{"formula": "HfAl₂O₅ with an amorphous structure", "case": "one triplet O2 molecule", "xc": "transition-state theory on r2SCAN+rVV10", "remark": "not checked against measurements; a learned potential made the glass; the search can miss sites where the gas takes an electron or reacts; for the intact gas, which may also react with the glass; uncertain by an order of magnitude or more; a real film may be far more permeable; in some cells the gas is partly an ion, which semilocal DFT favours, or the barrier is only a lower bound for its path, or a lower path may be missing, or some of the gas's spin passes to the glass, or one of the path's saddles is unconfirmed, so the barrier may be too low, or what the saddle joins is unconfirmed, or the top is approximate, as no saddle converged, or another electronic state may be lower", "log10 of the permeability in mol/(m s Pa) (dilute gas, 25 °C, median over 5 cells)": -74.9, "log10 of the permeability in mol/(m s Pa) (dilute gas, 200 °C, median over 5 cells)": -53.0, "log10 of the permeability in mol/(m s Pa) (dilute gas, 400 °C, median over 5 cells)": -41.9}
{"formula": "Zr₂Al₂O₇ with an amorphous structure", "case": "one Kr atom, in the limiting constriction of one cell, whose centre lies 1.89 Å from the nearest atom of the undistorted network, shortest contact 2.47 Å for Kr···O", "xc": "transition-state theory on r2SCAN+rVV10", "remark": "not checked against measurements; a learned potential made the glass; bonds of the glass change; a lower path may be missing; uncertain by an order of magnitude or more; a real film may be far more permeable", "log10 of the permeability in mol/(m s Pa) (that cell's, dilute gas, 25 °C)": -118.6, "log10 of the permeability in mol/(m s Pa) (that cell's, dilute gas, 200 °C)": -80.1, "log10 of the permeability in mol/(m s Pa) (that cell's, dilute gas, 400 °C)": -60.6}
{"formula": "Y₂Si₂O₇ with an amorphous structure", "case": "one H2 molecule, at one cell's bottleneck, in a ring of 3 Y, 2 Si and 5 O atoms, centred 1.8 Å from the nearest atom of the undisturbed glass, closest contact H to O 1.93 Å", "xc": "transition-state theory on r2SCAN+rVV10", "remark": "not checked against measurements; a learned potential made the glass; bonds of the glass change; uncertain by an order of magnitude or more; a real film may be far more permeable", "log10 of the permeability in mol/(m s Pa) (that cell's, dilute gas, 25 °C)": -39.7, "log10 of the permeability in mol/(m s Pa) (that cell's, dilute gas, 200 °C)": -29.9, "log10 of the permeability in mol/(m s Pa) (that cell's, dilute gas, 400 °C)": -25.0, "log10 of the permeability in mol/(m s Pa) (that cell's, dilute gas, 900 °C)": -19.9}
{"formula": "GeO₂ with an amorphous structure", "case": "one H2O molecule, at one cell's bottleneck, in a ring of 11 Ge and 11 O atoms, centred 2.18 Å from the nearest atom of the undisturbed glass, closest contact H to O 1.89 Å", "xc": "transition-state theory on r2SCAN+rVV10", "remark": "not checked against measurements; a learned potential made the glass; uncertain by an order of magnitude or more; a real film may be far more permeable", "log10 of the permeability in mol/(m s Pa) (that cell's, dilute gas, 200 °C)": -13.9, "log10 of the permeability in mol/(m s Pa) (that cell's, dilute gas, 400 °C)": -14.3}